Simulation summary

r2SCAN run on a-InGaZnO4 (cooling rate 3 K/ps), O atom (bonded to 1 Ga and 2 Zn; to 1 In, 1 Ga and 2 Zn without the defect; 3.56 Å from the defect) at interstitial H (charge -1; as a hydroxyl; nearest metals In at 2.5 Å, In at 2.5 Å, In at 2.7 Å, Zn at 2.8 Å and Zn at 2.8 Å) (remark: not checked against measurements; a learned potential made the glass; it may ionize in a larger cell; metals trap two of the electrons, and in HSE06 such forms are almost never as stable as charge +1; includes a lasting rearrangement of the glass; without the cell's charged background, about 0.2 eV higher per unit of positive charge; with the core hole its sign may differ) finished: initial-state O 1s core-level binding energy shift relative to the O average in the defect-free film = -0.51 eV, change in the atom's initial-state O 1s binding energy on introducing the defect = -0.49 eV